[BEEF-vdW on rev-vdW-DF2 geometries] clean wz-ZnO(10-10) surface, ordered monolayer of the amine C18H39N (R-NH2 → RNH2*, R = octadecyl), 3.98 molecules per square nanometre, with 2 in the computational cell (remark: not checked against measurements): energy change per molecule on reaction of the gas with the uncoated surface (negative if energy is released) = -2.21 eV
[r2SCAN-D4//ωB97X-D3(BJ)] gaseous Pt(CO)2(thf), name: dicarbonyl(tetrahydrofuran)platinum (remark: not checked against measurements): vertical ionisation energy (VIE) = 8.33 eV, adiabatic ionization potential = 7.46 eV, vertical electron affinity = 0.45 eV, adiabatic electron affinity (optimised anion fragmented but still loosely held together) = 1.12 eV, VDE of the anion (dissociated into weakly bound fragments) = 1.46 eV
[optB88-vdW//rev-vdW-DF2] MoF6(ads) → MoF5(ads) + F(ads) on MoSi2(112) (tetragonal, Si termination, I precoverage 4.8 nm⁻²), slab cell with a surface area of 1.24 nm² (remark: the same calculation in rev-vdW-DF2 missed its lab check on clean surfaces' barriers; the surface itself rearranges; the layer rearranges into a higher form than its reference, and a lower one may exist; any barrier to entering the layer is left out): saddle-point energy with respect to the gaseous reactant = -0.98 eV
[rev-vdW-DF2] CH3/Si-terminated NbSi2(10-12) with an Cl precoverage of 9.1 nm⁻², slab cell with a surface area of 1.53 nm² (remark: the surface itself rearranges; the layer rearranges into a higher form than its reference, and a lower one may exist; the layer has a lower arrangement that the search missed; the search may have missed a lower arrangement of the layer; may include a further rebuilding of the surface): net Bader charge of the adsorbate = -0.58 e, work function change upon adsorption, ΔΦ = -0.01 eV, largest harmonic frequency of the adsorbed species = 3066 cm⁻¹
[DFT (PBEsol)] hydroxylated (0001) surface of α-Al2O3 at a bridging OH coverage of 15.3 nm⁻², band of the symmetric C-H stretch of CH3 bonded to Al (5 modes per cell) at the reacting site after the step O-SiMe3* + Al2Me6 → O-Al2Me5* + SiMe4 (earlier: SiMe3(NMe2) binds at O-H and loses NMe2 as HNMe2), 1.4 nm² per periodic cell (remark: such values missed their lab check in r2SCAN+rVV10; the product may have lower forms): harmonic vibrational frequency (intensity-weighted average) = 2911 cm⁻¹
[rev-vdW-DF2] the reaction SiHCl3* → SiHCl2* + Cl* on Co/Si-terminated CoSi(100) precovered with 13.7 Si per nm², 1.17 nm² cell (remark: this method missed its lab check on clean surfaces' barriers; the saddle is mainly another motion than the bond's breaking; it binds differently on the clean surface): difference in gas-referenced transition-state energy between the covered and clean surfaces (covered − clean) = 1.21 eV
[RPBE + transition-state theory with a kT/h prefactor] regular Si-O bond near the a-La2O3/a-SiO2 interface, 2.7 Å into the amorphous SiO2 from interface 1, total charge 0, reaction: Si-O + HCl → Si-Cl + H-O (remark: one path at one site in one model; not checked against measurements): decadic logarithm of the forward rate constant in 1/s, corrected for zero-point energy, at 125 °C = -27.6, decadic logarithm of the forward rate constant in 1/s, corrected for zero-point energy, at 400 °C = -10.8, base-10 logarithm of the reverse rate constant (s⁻¹) including zero-point energy at 125 °C = -32.6, base-10 logarithm of the reverse rate constant (s⁻¹) including zero-point energy at 400 °C = -13.8
[PBEsol on HSE06 geometries] monoclinic HfO2, O vacancy next to Hf-site Nb (VO–NbHf), charge -1, spin 1, on the O site with 4 Hf at a mean 2.20 Å, about C1 symmetry, nucleus: Nb with 6 O at 2.12 to 2.26 Å, part of the defect and with the most spin: spin-up minus spin-down electron count in the atom's Voronoi cell = 1.291 electrons
[HSE06 on r2SCAN geometries] non-crystalline In–Ga–Zn oxide with [In]:[Ga]:[Zn] = 10:1:1, In atom (bonded to 6 O at 2.10 to 2.34 Å), pristine, quenched model 7 (remark: such values missed their lab check, which had only other elements; a learned potential made the glass): ¹¹⁵In quadrupolar coupling constant C_Q = 135 MHz
[DD-r2SCAN] 4H-SiC (space group #186), C-site N next to C-site N (NC–NC), charge-state-specific ground-state geometry (remark: not checked against measurements): defect relaxation volume for q = 0 = -0.8 Å3, formation energy sensitivity to equibiaxial tensile strain in the (001) plane for the defect with charge 0, ∂E_form/∂ε = -62 meV/%, minimum ∂E_form/∂ε over orientations, uniaxial tension along [100] with lateral relaxation, charge state 0 = -63 meV/%, strain derivative of the defect formation energy for uniaxial stress along [100] (tensile strain positive), charge state 0, maximum over defect orientations = 52 meV/%
[RPBE] Mg-doped (11-24)[1-100] symmetric tilt GB in hcp Ru, one segregated atom for every 0.65 nm² of boundary (remark: only its sign in r2SCAN was checked against measurements): change in Griffith work of interfacial separation per solute atom (Rice-Wang, negative if embrittling), solute at the energetically preferred site on either fracture surface = -1.30 eV
[r2SCAN meta-GGA] non-crystalline In–Ga–Zn oxide with [In]:[Ga]:[Zn] = 3:2:1, In atom (neighbours O at 2.03, 2.07, 2.14, 2.14 and 2.31 Å; nearest metal In at 3.02 Å; 2.53 Å from the defect) at an O vacancy with one H 3.1 Å away (charge 0; as H on metal; the missing O was bonded to 2 In and 2 Ga; the metals nearest to the vacant site are Zn at 2.2 Å, In at 2.2 Å, In at 2.3 Å, In at 2.5 Å and Ga at 3.6 Å) (remark: not checked against measurements; a learned potential made the glass; it may ionize in a larger cell; this method's Ga and In couplings were 30 to 70% too small in two measured radicals; the isotropic part lacks core polarization; this form is never the stable one in HSE06): isotropic ¹¹⁵In HFCC = 246 MHz, ¹¹⁵In A-tensor principal value (smallest by absolute value) = 244 MHz, A_mid(¹¹⁵In) (hyperfine principal value of intermediate magnitude) = 244 MHz, ¹¹⁵In hyperfine coupling tensor principal component (largest in magnitude) = 250 MHz
[HSE06 hybrid DFT] nitrogen ad-atom on a free-standing GaSe sheet one layer thick (remark: the same atoms are lower as another defect; not checked against measurements): binding energy of the free neutral atom to the sheet (positive if bound) = 1.09 eV
[HSE06-D3(BJ)//r2SCAN+rVV10] Ge(111), with one H on each top Ge atom, etch step (*Ge)3GeBr + HF(g) → (*Ge)2GeBrF + *GeH (HF breaking the Ge-Ge back bond), 1.25 nm² cell (remark: not checked against measurements): adsorption energy of the reactant in the initial state, negative when bound = -0.27 eV, ΔE_rxn (separated reactants → product) = 0.81 eV
[rev-vdW-DF2] SiH3N(CH3)2 on PF3-covered, Si-terminated CoSi2(111) (PF3 coverage 1.8 nm⁻²), slab cell with a surface area of 1.12 nm²: net Bader charge of the adsorbate = 0.04 e, work function change upon adsorption, ΔΦ = -0.92 eV, largest harmonic frequency of the adsorbed species = 3060 cm⁻¹
[r2SCAN+rVV10] CuInP2S6-type monolayer of CuBiP2Se6, relaxed from a polar starting point, upward polarization (remark: this method missed its lab check; another form is lower than the polar one): out-of-plane displacement of the mobile cation from the layer midplane, positive upward = 1.276 Å
[transition-state theory on RPBE with r2SCAN+rVV10's prefactor] single Au atom adsorbed at the B step edge (triangular microfacet) of Al(111) (remark: the same calculation in r2SCAN+rVV10 missed its lab check on barriers): hop-over (roll-over) step-descent rate per path at 25 °C = 4.7e+09 s⁻¹, hop-over (roll-over) step-descent rate per path at 100 °C = 1.5e+10 s⁻¹, hop-over (roll-over) step-descent rate per path at 250 °C = 5.9e+10 s⁻¹
[r2SCAN ΔSCF] amorphous indium-zinc oxide (1:5 In:Zn), Zn atom (neighbours O at 1.93, 1.98, 2.00 and 2.06 Å; nearest metal Zn at 2.76 Å), pristine, quenched model 5 (remark: not checked against measurements; a learned potential made the glass): ΔE_B(Zn 2p) with respect to the pristine-film Zn average = -0.07 eV
[binary-encounter-Bethe (BEB) theory on Hartree-Fock orbitals with an ωB97M-V threshold] gaseous ScCl3(NMe3), name: trichloro(trimethylamine)scandium (remark: not checked against measurements): Maxwellian electron-impact ionization rate coefficient at T_e = 2 eV = 3.2e-16 m³/s, Maxwellian electron-impact ionization rate coefficient at T_e = 3 eV = 3.3e-15 m³/s, Maxwellian electron-impact ionization rate coefficient at T_e = 5 eV = 2.5e-14 m³/s, Maxwellian electron-impact ionization rate coefficient at T_e = 10 eV = 1.4e-13 m³/s
[r2SCAN with HSE06 band edges] Aurivillius-phase SrBi2Ta2O9 (space group Cmc21), Cr on Bi's site (remark: this method missed its lab check on levels): zero-phonon line energy E_ZPL for capture of an electron by the defect with charge +1 = 1.89 eV, lattice relaxation energy for electron capture by the +1 charge state = 1.26 eV
[DD-r2SCAN] low quartz (SiO2), Si-site Zr next to Si-site Ga (ZrSi–GaSi), spin state with total moment 2 μB for defect charge +1 and 1 μB for defect charge 0, metastable form of the defect at charge 0 (remark: it has rearranged away from the named sites; the same atoms are lower as another defect; the carrier changes its orbital on the way; one vibration describes it poorly; such barriers missed their lab check, and real ones can be far lower): Marcus-theory energy barrier to hole capture, initial charge 0 = 0.00 eV
[HSE06 hybrid DFT] V_O near the interface of SiO2 on Si0.5Ge0.5(001), Si0.5Ge0.5 lattice-matched in plane to Si, 2.0 Å into the amorphous SiO2 from interface 1, total charge 0, reaction: Si-Si + HF → Si-F + H-Si (remark: one path at one site in one model; an end point may not be fully relaxed; the path dips below its end; the products have a lower arrangement; not checked against measurements): reaction energy ΔE_r (E_FS − E_IS) = -0.54 eV
[HSE06-D3(BJ)//r2SCAN+rVV10 with a CCSD(T) cluster correction] Si0.5Ge0.5(100)-2×1 with one Cl saturating the dangling bond of each dimer atom, etch step H(g) → H (on the site's neighbour Si), with none of the surface's bonds parted (the first reaction of H• near the Si-Si back bond of (*Si)2SiCl2; once the site has reacted with 1 Cl2), near the site: one Si that starts bonded to Si at 2.33, Si at 2.35, Si at 2.35 and Ge at 2.41 Å, 1.22 nm² cell (remark: this method missed its lab check on barriers; another bond may react more easily; includes the strain of a crowded layer; one random arrangement of the alloy; semilocal DFT tends to lower or remove radicals' barriers; the saddle may be that of another motion): forward barrier from the adsorbed state = 0.15 eV, transition state energy E_TS referenced to the free reactants = 0.13 eV, overall reaction barrier, taken as the greatest climb from any state to one after it = 0.15 eV
[r2SCAN meta-GGA] an extra Co atom in amorphous Ge2As3Se5, charge -1, mean over cells' lowest sites (remark: a learned potential made the glass; the guest binds to a flaw of the glass in some cells): Bader partial charge of cobalt = 0.52 e, net spin magnetization = 2 Bohr magnetons